Simulation summary

Compound; Symmetry; Case; Method; Remark; Result
VCrFeSi; F-43m; -; r2SCAN; doubtful; bulk modulus K 239 GPa
Sr2Zn4Ga3Ge; C222; neutral Zn vacancy (site 2 of 3), 30-atom cell, from the pure elements; r2SCAN+SOC; doubtful: it includes the strain energy of another functional's geometry; energy of formation 1.33 eV
Ge1 Hf1 Rh1(10-10); P-62m; 22.7 Å film; r2SCAN+SOC; doubtful: it includes the strain energy of another functional's geometry; surface energy per unit area 2.38 J/m²
Ba2 La1 O6 Ta1; C2/m; substitutional Sc on the Ta site (Sc_Ta), 1 in 4; MS1; -; "theoretical widest band gap in the vicinity of the Fermi level 3.635 eV; theoretical HOMO-LUMO energy gap ΔEHL 0.000 eV"
Ag2 Ba1 In1 Mg1; I-4m2; -; LDA; -; DOS near EF (about ±0.2 eV) 0.565 states/eV per atom
Ge8S3SeTe4; P1; B substituting for Ge (site 2 of 8), 1 in 16; LDA; doubtful: the moment doesn't fit the electron count, so bands are partly filled on this k-mesh; "total spin magnetic moment of the cell 0.853 Bohr magnetons; maximum local spin moment 0.506 Bohr magnetons"
F6 Ge1 Tl2; Fm-3m; -; r2SCAN-L; doubtful: it includes the strain energy of another functional's geometry; formation energy from the elements -2.35 eV atom⁻¹
Co4 Fe3 Ga1; P4/mmm; neutral Ga on the Fe site (Ga_Fe) (site 3 of 3), 32-atom cell, from the pure elements; r2SCAN+rVV10; -; energy of formation 0.25 eV